DFT results

tetragonal Hf2ZrZn in No. 123 was studied in DFT (r2SCAN), where its unscreened plasma energy of free electrons equals 4.20 eV, its least unscreened plasma energy over polarisations equals 2.80 eV, its lowest plasmon equals 16.48 eV, its plasmonic quality −ε1/ε2 at 633 nm equals 0.07, its sunlight absorbed by an opaque piece equals 42 % and its daylight through a 10 nm film equals 22 %.

Within DFT (r2SCAN), rhombohedral Zr3Cu2Al7 in No. 166 is found to have a plasma frequency of 2.78 eV, a rms Fermi velocity of 4.02 ×10⁵ m/s, a resistivity times mean free path of 28.0 ×10⁻¹⁶ Ω m², a lowest plasma frequency of 2.72 eV, a highest plasma frequency of 2.82 eV and a resistivity times mean free path along best axis of 26.9 ×10⁻¹⁶ Ω m².

Within DFT (r2SCAN), triclinic Y11Ir5O28 in No. 1 is found to have a magnetisation of 0.042 T and a spin polarisation at Fermi level of -84 %.

triclinic CsHg in No. 2 was studied in DFT (r2SCAN), where its plasma frequency equals 1.83 eV, its rms Fermi velocity equals 2.96 ×10⁵ m/s, its resistivity times mean free path equals 47.2 ×10⁻¹⁶ Ω m², its lowest plasma frequency equals 1.68 eV, its highest plasma frequency equals 2.06 eV and its resistivity times mean free path along best axis equals 38.3 ×10⁻¹⁶ Ω m².

Within DFT (r2SCAN), Ti3Fe2Ni in P4/mmm is found to have a colour CIELAB (L*) of 76, a colour CIELAB (a*) of 2, a colour CIELAB (b*) of 1 and a colour CIELAB (C*) of 2.

tetragonal TaCo9Al2 in No. 123 was studied in DFT (r2SCAN), where its nearest neighbours (Co–Al) equals 2.45 Å, its nearest neighbours (Co–Co) equals 2.45 Å and its nearest neighbours (Ta–Co) equals 2.54 Å.

rhombohedral K4In3RuO8 in No. 166 was studied in DFT (r2SCAN), where its hole mass (in the ab plane) equals 4.1 m_e.

Within DFT (r2SCAN), hexagonal Mg14BiSb in No. 187 is found to have an electrons per atom (filled shells, Sb 5p) of 4.7 and a band centre from the Fermi level (filled shells, Sb 5p) of -3.43 eV.